Calculated properties

Task: estimate the WC result for HfZr3O8 [Amm2] (at 10 GPa) (remark: doubtful).
Answer: hole effective mass (harmonic mean over directions) 1.173 m₀

Task: estimate the PBEsol result for orthorhombic Y<sub>2</sub>ScInN<sub>4</sub> [Pmmm].
Answer: hole effective mass (harmonic mean over directions) 0.329 m₀

Q: What does PBEsol+U give for Pb2SnTiO6 [I4mm]?
A: The hole effective mass (harmonic mean over directions) is 0.626 m₀.

Q: What does PBE give for monoclinic Cd<sub>4</sub>SSe<sub>2</sub>Te [Pm] (uniaxial strain ε = -0.75% along [010]) (remark: doubtful: the gap is so narrow that the bands may be inverted)?
A: The hole effective mass (harmonic mean over directions) is 0.126 m₀.

Q: What does LDA give for monoclinic Ge<sub>3</sub>Si<sub>3</sub>N<sub>8</sub> [Pm] ((010)-plane biaxial strain: +1.6%, cell clamped out of plane)?
A: The hole effective mass (harmonic mean over directions) is 1.561 m₀.

Task: estimate the r2SCAN result for LaScBr4Cl2 [Pm] (remark: doubtful).
Answer: hole effective mass (harmonic mean over directions) 2.200 m₀

Q: What does PBE give for monoclinic hafnium zirconate [Pc] (uniaxial [010] strain of +2.4%, laterally clamped)?
A: The hole effective mass (harmonic mean over directions) is 2.117 m₀, the strain energy is 5.148 meV/atom and the axial stress under uniaxial loading (tensile positive) is 5.901 GPa.

Q: What does SCAN give for rhombohedral Li<sub>2</sub>NbBiO<sub>6</sub> [R-3] (+1.5% equibiaxial strain in (0001))?
A: The hole effective mass (harmonic mean over directions) is 2.234 m₀.

Task: estimate the PBEsol result for trigonal InGaAlN<sub>3</sub> [P3m1] (remark: doubtful).
Answer: hole effective mass (harmonic mean over directions) 0.388 m₀

Q: What does vdW-DF-C09 give for InGaO3 [Cm] (remark: doubtful)?
A: The hole effective mass (harmonic mean over directions) is 3.711 m₀.

Q: What does SCAN give for orthorhombic Pb<sub>3</sub>ZrHf<sub>2</sub>O<sub>9</sub> [Amm2]?
A: The hole effective mass (harmonic mean over directions) is 0.579 m₀.

Task: estimate the PBEsol result for orthorhombic GaAl<sub>2</sub>As<sub>3</sub> [Imm2] (uniaxial strain ε = -2.4% along [100]).
Answer: hole effective mass (harmonic mean over directions) 0.183 m₀, strain energy 4.618 meV/atom and axial stress under uniaxial loading (tensile positive) -2.707 GPa

Q: What does PBE give for cubic CdSc<sub>2</sub>O<sub>4</sub> [Fd-3m] (remark: doubtful)?
A: The hole effective mass (harmonic mean over directions) is 0.887 m₀.

Task: estimate the r2SCAN result for orthorhombic HfZrGe<sub>2</sub>O<sub>8</sub> [C222] (remark: doubtful).
Answer: hole effective mass (harmonic mean over directions) 4.619 m₀

Q: What does LDA give for Hf2ZrTiO8 [Pmm2] (at 3 GPa)?
A: The hole effective mass (harmonic mean over directions) is 1.591 m₀.

Task: estimate the PBE result for orthorhombic MgSnSiO<sub>5</sub> [Amm2] (uniaxial strain ε = +1.6% along [001]) (remark: doubtful).
Answer: hole effective mass (harmonic mean over directions) 2.875 m₀

Q: What does r2SCAN give for monoclinic MgCd<sub>3</sub>ZnTe<sub>5</sub> [Cm] (+2% equibiaxial strain in (001))?
A: The hole effective mass (harmonic mean over directions) is 0.270 m₀, the strain energy is 4.244 meV/atom and the mean in-plane stress σ<sub>∥</sub> (positive = tensile) is 1.060 GPa.

Task: estimate the GLLB-SC result for SnPtS4 [C2/m].
Answer: hole effective mass (harmonic mean over directions) 0.636 m₀

Task: estimate the PBE+D3(BJ) result for orthorhombic CuBiSCl<sub>2</sub> [Cmcm] (uniaxial [100] strain of +2%, laterally clamped) (remark: doubtful).
Answer: hole effective mass (harmonic mean over directions) 1.178 m₀

Q: What does PBEsol give for tetragonal CSi<sub>5</sub>N<sub>8</sub> [I-4] (remark: doubtful)?
A: The hole effective mass (harmonic mean over directions) is 1.415 m₀.

Task: estimate the r2SCAN result for orthorhombic Na<sub>3</sub>VP<sub>2</sub>Cl<sub>2</sub> [Fmm2].
Answer: hole effective mass (harmonic mean over directions) 1.286 m₀

Q: What does mBJ give for tetragonal Pb<sub>3</sub>HfSn<sub>2</sub>O<sub>9</sub> [P4/mmm] (remark: doubtful)?
A: The hole effective mass (harmonic mean over directions) is 0.709 m₀.

Task: estimate the r2SCAN result for trigonal BaCd<sub>2</sub>P<sub>2</sub> [P-3m1] (-0.5% equibiaxial strain in (11-20)).
Answer: hole effective mass (harmonic mean over directions) 0.194 m₀

Task: estimate the mBJ result for HgZn3S4 [P3m1] (+1.5% biaxial strain in the (0001) plane).
Answer: hole effective mass (harmonic mean over directions) 0.700 m₀